Computed values

formula, space group, system, functional, remark, result, experimental value
K2SrSnTe4, I-42m, +0.75% uniaxial strain along [100], LDA, -, atomic volume 33.4 A^3/atom, -
In3AlP3As, Pmm2, -, r2SCAN0, -, theoretical minimum direct energy gap 2.447 eV, -
LiMgTeI, R3m, -, LDA, -, electron effective mass 0.21 m0, -
tetragonal AsLuO₈PY, "I4̄m2, No. 119", -, PBEsol, -, θ_D^el 484.3 K, -
cubic CdMgMoO₆Sr, "F4̄3m, No. 216", -, r2SCAN+D3(BJ), without LO-TO splitting, highest phonon wavenumber at q = 0 (without LO–TO splitting) 878 cm-1, -
orthorhombic Al₃GaN₅Y, "Imm2, No. 44", -, revTPSS, doubtful: it includes the strain energy of another functional's geometry, enthalpy of formation -1.13 eV atom⁻¹, -
tetragonal BaGa₂GeMn, "P4/mmm, No. 123", -, PBEsol+DMFT, -, largest persistent d-electron local moment in the paramagnet 0.367 μB; largest equal-time local magnetic moment of any d shell 1.997 μB; effective mass enhancement 1.281, -
Heusler GaNi₂V, -, -, PBEsol, -, single-crystal elastic constant C44 118.6 GPa; polycrystalline Poisson's ratio ν (Hill average) 0.406, -
monoclinic C₂F₄Lu₃Sc, "Cm, No. 8", -, r2SCAN+D3(BJ), -, enthalpy of formation -2.67 eV atom⁻¹, -
Zr4Ta4Al3Ga, Amm2, -, PBEsol, -, density of states N(E) averaged over approximately E_F ± 0.4 eV 0.795 states/eV per atom, -
cubic GaTaO₄ (gallium tantalate), "F4̄3m, No. 216", -, r2SCAN+D3(BJ), -, electron effective mass 0.74 m0, -
PbCdSn2Te2Se2, Pmmm, -, r2SCAN+rVV10, doubtful: the cell and its end members may not have kept one structure, mixing enthalpy with respect to Pmmm PbCdSn₂Se₄ and Pmmm PbCdSn₂Te₄ 41.09 meV atom⁻¹, -
trigonal Al₂Mg₂SeTe₄, "P3̄m1, No. 164", "+1% uniaxial deformation along [11̄00], cell otherwise fixed", rVV10, -, energy difference ΔE with respect to the unstrained lattice 0.611 meV atom⁻¹; uniaxial normal stress (compression negative) 0.663 GPa, -
zinc-blende aluminum phosphide, -, under +4.5% shear between [110] and [001], r²SCAN, -, lowest optical-branch frequency at the BZ center (negative for an imaginary mode) 432.0 cm-1; mean electronic dielectric constant ε_∞ 7.353; static refractive index n(0) averaged over directions 2.712, "unstrained AlP (F-43m): electronic permittivity 7.5 (300 K), refractive index 3.027 (at 506 nm, at the band gap energy)"
rock-salt silver chloride, -, -, r²SCAN, -, longitudinal sound speed in the polycrystalline material 3.323 km s⁻¹; transverse acoustic velocity v_T in polycrystalline form 1.195 km s⁻¹; θ_D^el 145.9 K, "longitudinal speed of sound 3.114 km/s (rock salt, 295 K, Hill average of single-crystal elastic constants, ultrasonic pulse), transverse speed of sound 1.206 km/s (rock salt, 300 K, Hill average of single-crystal constants, ultrasonic pulse), Debye temperature 183 K"
orthorhombic HgTe₃Zn₂, "I2₁2₁2₁, No. 24", -, PBEsol, -, theoretical E_gap 0.00 eV, -
rhombohedral AsGaInP, "R3m, No. 160", under biaxial strain of -4.5% in the (0001) plane, PBEsol, -, lowest optical-branch frequency at the BZ center (negative for an imaginary mode) 37.17 cm-1, -
orthorhombic CaSSeSn, "Pmm2, No. 25", -, PET-MAD-S 1.6 (machine-learned potential), -, K_0 46 GPa, -
MgGeSb2, I-42d, -, DD-RSH-CAM, -, theoretical E_gap 0.91 eV, -
tetragonal GaRu₂W, "P4/mmm, No. 123", -, r²SCAN, -, a 2.985 angstrom; unit cell dimension c 6.312 angstrom; mass per unit volume 13.46 g/cm^3; average distance from each atom to its closest neighbor 2.615 angstrom, -
orthorhombic CGe₃Si₂Sn₂, "Amm2, No. 38", "-4.5% uniaxial deformation along [001], cell otherwise fixed", r²SCAN, "doubtful: the k-mesh, or the interpolation on it, may be too coarse", density of states N(E) averaged over approximately E_F ± 0.2 eV 0.121 states/eV per atom, -
rhombohedral F₆OsRb, "R3̄m, No. 166", in the CsOsF₆ lattice, HSE06, -, average distance from each atom to its closest neighbor 2.046 angstrom, -
trigonal GeI₆TlY, "P312, No. 149", -, SevenNet-l3i5 (machine-learned potential), without LO-TO splitting, highest phonon wavenumber at q = 0 (without LO–TO splitting) 151 cm-1, -
rhombohedral Cu₂PdSn₄, "R3̄m, No. 166", -, PBEsol, -, enthalpy of formation -0.18 eV atom⁻¹, -